Compound  Symmetry  Case  Method  Remark  Result
LuNi2B2C  I4/mmm  -  GGA-PBE  doubtful: it includes the strain energy of another functional's geometry  formation enthalpy -0.52 eV per atom
HfSnS4  P2/m  sheet, 2 layers  r2SCAN+D3(BJ)  -  mean nearest-neighbour distance 2.542 angstrom; separation of the outermost nuclei along the surface normal 8.854 angstrom; avg. interlayer spacing 5.950 angstrom